Calculated properties

gaseous W(C2Me2)(CO)4, name: (2-butyne)tetracarbonyltungsten
functional: binary-encounter-Bethe (BEB) theory on G0W0 levels//ωB97X-D3(BJ)
remark: not checked against measurements
electron-impact ionisation rate coefficient for Maxwellian electrons at kT = 2 eV: 1.3e-15 m³/s
electron-impact ionisation rate coefficient for Maxwellian electrons at kT = 3 eV: 7.8e-15 m³/s
electron-impact ionisation rate coefficient for Maxwellian electrons at kT = 5 eV: 4.2e-14 m³/s
electron-impact ionisation rate coefficient for Maxwellian electrons at kT = 10 eV: 2e-13 m³/s

gaseous SnH3(NEt2), name: (diethylamido)trihydridotin
functional: binary-encounter-Bethe (BEB) theory on G0W0 levels//ωB97X-D3(BJ)
remark: not checked against measurements
electron-impact ionisation rate coefficient for Maxwellian electrons at kT = 2 eV: 6e-16 m³/s
electron-impact ionisation rate coefficient for Maxwellian electrons at kT = 3 eV: 4.5e-15 m³/s
electron-impact ionisation rate coefficient for Maxwellian electrons at kT = 5 eV: 2.8e-14 m³/s
electron-impact ionisation rate coefficient for Maxwellian electrons at kT = 10 eV: 1.4e-13 m³/s

gaseous InH2(OH), name: dihydrido(hydroxo)indium
functional: binary-encounter-Bethe (BEB) theory on G0W0 levels//ωB97X-D3(BJ)
remark: not checked against measurements
electron-impact ionisation rate coefficient for Maxwellian electrons at kT = 2 eV: 1.5e-16 m³/s
electron-impact ionisation rate coefficient for Maxwellian electrons at kT = 3 eV: 1.3e-15 m³/s
electron-impact ionisation rate coefficient for Maxwellian electrons at kT = 5 eV: 9e-15 m³/s
electron-impact ionisation rate coefficient for Maxwellian electrons at kT = 10 eV: 4.7e-14 m³/s

gaseous Rh(acac)(cod), name: (acetylacetonato)(1,5-cyclooctadiene)rhodium
functional: binary-encounter-Bethe (BEB) theory on G0W0 levels//ωB97X-D3(BJ)
remark: not checked against measurements
electron-impact ionisation rate coefficient for Maxwellian electrons at kT = 2 eV: 2.2e-15 m³/s
electron-impact ionisation rate coefficient for Maxwellian electrons at kT = 3 eV: 1.3e-14 m³/s
electron-impact ionisation rate coefficient for Maxwellian electrons at kT = 5 eV: 7.3e-14 m³/s
electron-impact ionisation rate coefficient for Maxwellian electrons at kT = 10 eV: 3.4e-13 m³/s

gaseous Ni(OH)(hfac), name: (hexafluoroacetylacetonato)(hydroxo)nickel
functional: binary-encounter-Bethe (BEB) theory on G0W0 levels//ωB97X-D3(BJ)
remark: not checked against measurements
electron-impact ionisation rate coefficient for Maxwellian electrons at kT = 2 eV: 1.9e-16 m³/s
electron-impact ionisation rate coefficient for Maxwellian electrons at kT = 3 eV: 2e-15 m³/s
electron-impact ionisation rate coefficient for Maxwellian electrons at kT = 5 eV: 1.6e-14 m³/s
electron-impact ionisation rate coefficient for Maxwellian electrons at kT = 10 eV: 1.1e-13 m³/s

gaseous ZrPh(OMe)3, name: trimethoxo(phenyl)zirconium
functional: binary-encounter-Bethe (BEB) theory on Hartree-Fock orbitals with an ωB97M-V threshold
remark: not checked against measurements
electron-impact ionisation rate coefficient for Maxwellian electrons at kT = 2 eV: 9.6e-16 m³/s
electron-impact ionisation rate coefficient for Maxwellian electrons at kT = 3 eV: 6.6e-15 m³/s
electron-impact ionisation rate coefficient for Maxwellian electrons at kT = 5 eV: 3.9e-14 m³/s
electron-impact ionisation rate coefficient for Maxwellian electrons at kT = 10 eV: 2e-13 m³/s

gaseous GaMe2(O2CH), name: (formato)dimethylgallium
functional: binary-encounter-Bethe (BEB) theory on G0W0 levels//ωB97X-D3(BJ)
remark: not checked against measurements
electron-impact ionisation rate coefficient for Maxwellian electrons at kT = 2 eV: 2.2e-16 m³/s
electron-impact ionisation rate coefficient for Maxwellian electrons at kT = 3 eV: 2.1e-15 m³/s
electron-impact ionisation rate coefficient for Maxwellian electrons at kT = 5 eV: 1.6e-14 m³/s
electron-impact ionisation rate coefficient for Maxwellian electrons at kT = 10 eV: 8.9e-14 m³/s

gaseous WF5(OEt), name: ethoxopentafluorotungsten
functional: binary-encounter-Bethe (BEB) theory on G0W0 levels//ωB97X-D3(BJ)
remark: not checked against measurements
electron-impact ionisation rate coefficient for Maxwellian electrons at kT = 2 eV: 7e-17 m³/s
electron-impact ionisation rate coefficient for Maxwellian electrons at kT = 3 eV: 1e-15 m³/s
electron-impact ionisation rate coefficient for Maxwellian electrons at kT = 5 eV: 1.1e-14 m³/s
electron-impact ionisation rate coefficient for Maxwellian electrons at kT = 10 eV: 7.8e-14 m³/s

gaseous AlCl3(NMe3), name: trichloro(trimethylamine)aluminium
functional: binary-encounter-Bethe (BEB) theory on G0W0 levels//ωB97X-D3(BJ)
remark: not checked against measurements
electron-impact ionisation rate coefficient for Maxwellian electrons at kT = 2 eV: 4.1e-16 m³/s
electron-impact ionisation rate coefficient for Maxwellian electrons at kT = 3 eV: 4e-15 m³/s
electron-impact ionisation rate coefficient for Maxwellian electrons at kT = 5 eV: 2.9e-14 m³/s
electron-impact ionisation rate coefficient for Maxwellian electrons at kT = 10 eV: 1.6e-13 m³/s

gaseous TiCp(OMe), name: (cyclopentadienyl)(methoxo)titanium
functional: binary-encounter-Bethe (BEB) theory on G0W0 levels//ωB97X-D3(BJ)
remark: not checked against measurements
electron-impact ionisation rate coefficient for Maxwellian electrons at kT = 2 eV: 1.4e-15 m³/s
electron-impact ionisation rate coefficient for Maxwellian electrons at kT = 3 eV: 7.5e-15 m³/s
electron-impact ionisation rate coefficient for Maxwellian electrons at kT = 5 eV: 3.7e-14 m³/s
electron-impact ionisation rate coefficient for Maxwellian electrons at kT = 10 eV: 1.6e-13 m³/s

gaseous VI4, name: vanadium tetraiodide
functional: binary-encounter-Bethe (BEB) theory on G0W0 levels//ωB97X-D3(BJ)
remark: not checked against measurements
electron-impact ionisation rate coefficient for Maxwellian electrons at kT = 2 eV: 1.4e-15 m³/s
electron-impact ionisation rate coefficient for Maxwellian electrons at kT = 3 eV: 1e-14 m³/s
electron-impact ionisation rate coefficient for Maxwellian electrons at kT = 5 eV: 5.5e-14 m³/s
electron-impact ionisation rate coefficient for Maxwellian electrons at kT = 10 eV: 2.3e-13 m³/s

gaseous CrO2(OEt)2, name: diethoxodioxochromium
functional: binary-encounter-Bethe (BEB) theory on G0W0 levels//ωB97X-D3(BJ)
remark: not checked against measurements
electron-impact ionisation rate coefficient for Maxwellian electrons at kT = 2 eV: 2.6e-16 m³/s
electron-impact ionisation rate coefficient for Maxwellian electrons at kT = 3 eV: 2.7e-15 m³/s
electron-impact ionisation rate coefficient for Maxwellian electrons at kT = 5 eV: 2.1e-14 m³/s
electron-impact ionisation rate coefficient for Maxwellian electrons at kT = 10 eV: 1.2e-13 m³/s

gaseous HfCp(NMe2), name: (cyclopentadienyl)(dimethylamido)hafnium
functional: binary-encounter-Bethe (BEB) theory on G0W0 levels//ωB97X-D3(BJ)
remark: not checked against measurements; spin-contaminated
electron-impact ionisation rate coefficient for Maxwellian electrons at kT = 2 eV: 3.5e-15 m³/s
electron-impact ionisation rate coefficient for Maxwellian electrons at kT = 3 eV: 1.5e-14 m³/s
electron-impact ionisation rate coefficient for Maxwellian electrons at kT = 5 eV: 6.3e-14 m³/s
electron-impact ionisation rate coefficient for Maxwellian electrons at kT = 10 eV: 2.4e-13 m³/s

gaseous Mo(CO)3(PF3), name: tricarbonyl(trifluorophosphine)molybdenum
functional: binary-encounter-Bethe (BEB) theory on G0W0 levels//ωB97X-D3(BJ)
remark: not checked against measurements
electron-impact ionisation rate coefficient for Maxwellian electrons at kT = 2 eV: 8.4e-16 m³/s
electron-impact ionisation rate coefficient for Maxwellian electrons at kT = 3 eV: 5.1e-15 m³/s
electron-impact ionisation rate coefficient for Maxwellian electrons at kT = 5 eV: 2.7e-14 m³/s
electron-impact ionisation rate coefficient for Maxwellian electrons at kT = 10 eV: 1.3e-13 m³/s

gaseous Sn(acac)2, name: bis(acetylacetonato)tin
functional: binary-encounter-Bethe (BEB) theory on G0W0 levels//ωB97X-D3(BJ)
remark: not checked against measurements
electron-impact ionisation rate coefficient for Maxwellian electrons at kT = 2 eV: 1.1e-15 m³/s
electron-impact ionisation rate coefficient for Maxwellian electrons at kT = 3 eV: 8.1e-15 m³/s
electron-impact ionisation rate coefficient for Maxwellian electrons at kT = 5 eV: 4.9e-14 m³/s
electron-impact ionisation rate coefficient for Maxwellian electrons at kT = 10 eV: 2.5e-13 m³/s

gaseous GaCl2(NH3), name: amminedichlorogallium
functional: binary-encounter-Bethe (BEB) theory on G0W0 levels//ωB97X-D3(BJ)
remark: not checked against measurements
electron-impact ionisation rate coefficient for Maxwellian electrons at kT = 2 eV: 5.3e-16 m³/s
electron-impact ionisation rate coefficient for Maxwellian electrons at kT = 3 eV: 3.8e-15 m³/s
electron-impact ionisation rate coefficient for Maxwellian electrons at kT = 5 eV: 2.2e-14 m³/s
electron-impact ionisation rate coefficient for Maxwellian electrons at kT = 10 eV: 1e-13 m³/s

gaseous TaCl4(OEt), name: tetrachloro(ethoxo)tantalum
functional: binary-encounter-Bethe (BEB) theory on G0W0 levels//ωB97X-D3(BJ)
remark: not checked against measurements
electron-impact ionisation rate coefficient for Maxwellian electrons at kT = 2 eV: 4.3e-16 m³/s
electron-impact ionisation rate coefficient for Maxwellian electrons at kT = 3 eV: 4.3e-15 m³/s
electron-impact ionisation rate coefficient for Maxwellian electrons at kT = 5 eV: 3.1e-14 m³/s
electron-impact ionisation rate coefficient for Maxwellian electrons at kT = 10 eV: 1.7e-13 m³/s

gaseous FeCl2(CO)4, name: tetracarbonyldichloroiron
functional: binary-encounter-Bethe (BEB) theory on G0W0 levels//ωB97X-D3(BJ)
remark: not checked against measurements
electron-impact ionisation rate coefficient for Maxwellian electrons at kT = 2 eV: 4.9e-16 m³/s
electron-impact ionisation rate coefficient for Maxwellian electrons at kT = 3 eV: 3.9e-15 m³/s
electron-impact ionisation rate coefficient for Maxwellian electrons at kT = 5 eV: 2.5e-14 m³/s
electron-impact ionisation rate coefficient for Maxwellian electrons at kT = 10 eV: 1.4e-13 m³/s

gaseous CH2FCl, name: chlorofluoromethane
functional: binary-encounter-Bethe (BEB) theory on G0W0 levels//ωB97X-D3(BJ)
remark: not checked against measurements
electron-impact ionisation rate coefficient for Maxwellian electrons at kT = 2 eV: 7.6e-17 m³/s
electron-impact ionisation rate coefficient for Maxwellian electrons at kT = 3 eV: 8.2e-16 m³/s
electron-impact ionisation rate coefficient for Maxwellian electrons at kT = 5 eV: 6.6e-15 m³/s
electron-impact ionisation rate coefficient for Maxwellian electrons at kT = 10 eV: 4e-14 m³/s

gaseous Nb(tBu)Cl4, name: (tert-butyl)tetrachloroniobium
functional: binary-encounter-Bethe (BEB) theory on G0W0 levels//ωB97X-D3(BJ)
remark: not checked against measurements
electron-impact ionisation rate coefficient for Maxwellian electrons at kT = 2 eV: 5.9e-16 m³/s
electron-impact ionisation rate coefficient for Maxwellian electrons at kT = 3 eV: 5.6e-15 m³/s
electron-impact ionisation rate coefficient for Maxwellian electrons at kT = 5 eV: 4e-14 m³/s
electron-impact ionisation rate coefficient for Maxwellian electrons at kT = 10 eV: 2.1e-13 m³/s

gaseous GeHMeCl2, name: dichloro(methyl)germane
functional: binary-encounter-Bethe (BEB) theory on G0W0 levels//ωB97X-D3(BJ)
remark: not checked against measurements
electron-impact ionisation rate coefficient for Maxwellian electrons at kT = 2 eV: 2.3e-16 m³/s
electron-impact ionisation rate coefficient for Maxwellian electrons at kT = 3 eV: 2.3e-15 m³/s
electron-impact ionisation rate coefficient for Maxwellian electrons at kT = 5 eV: 1.7e-14 m³/s
electron-impact ionisation rate coefficient for Maxwellian electrons at kT = 10 eV: 9.5e-14 m³/s

gaseous TaBr4, name: tantalum tetrabromide
functional: binary-encounter-Bethe (BEB) theory on G0W0 levels//ωB97X-D3(BJ)
remark: not checked against measurements
electron-impact ionisation rate coefficient for Maxwellian electrons at kT = 2 eV: 8.9e-16 m³/s
electron-impact ionisation rate coefficient for Maxwellian electrons at kT = 3 eV: 6.5e-15 m³/s
electron-impact ionisation rate coefficient for Maxwellian electrons at kT = 5 eV: 3.8e-14 m³/s
electron-impact ionisation rate coefficient for Maxwellian electrons at kT = 10 eV: 1.8e-13 m³/s

gaseous HfCl(NH3), name: amminechlorohafnium
functional: binary-encounter-Bethe (BEB) theory on G0W0 levels//ωB97X-D3(BJ)
remark: not checked against measurements
electron-impact ionisation rate coefficient for Maxwellian electrons at kT = 2 eV: 4e-15 m³/s
electron-impact ionisation rate coefficient for Maxwellian electrons at kT = 3 eV: 1.5e-14 m³/s
electron-impact ionisation rate coefficient for Maxwellian electrons at kT = 5 eV: 5.2e-14 m³/s
electron-impact ionisation rate coefficient for Maxwellian electrons at kT = 10 eV: 1.6e-13 m³/s

gaseous Sn(SH)3, name: tris(sulfanyl)tin
functional: binary-encounter-Bethe (BEB) theory on G0W0 levels//ωB97X-D3(BJ)
remark: not checked against measurements
electron-impact ionisation rate coefficient for Maxwellian electrons at kT = 2 eV: 8.7e-16 m³/s
electron-impact ionisation rate coefficient for Maxwellian electrons at kT = 3 eV: 6.1e-15 m³/s
electron-impact ionisation rate coefficient for Maxwellian electrons at kT = 5 eV: 3.4e-14 m³/s
electron-impact ionisation rate coefficient for Maxwellian electrons at kT = 10 eV: 1.5e-13 m³/s